Computed values

| compound | space group | functional | calculated min. direct gap [eV] |
|---|---|---|---|
| In4S2SeTe | Pm | DFT-LDA | 0.381 |